First-principles data

rev-vdW-DF2 gives OH adsorbed on Si-terminated NbSi2(10-12) precovered with 13.7 O per nm² (1.53 nm² cell) (remark: the surface itself rearranges; the layer has a lower arrangement that the search missed; may include a further rebuilding of the surface) a nearest surface Si distance from adsorbate O of 1.61 Å and an oxygen–hydrogen bond length in the adsorbate of 0.97 Å.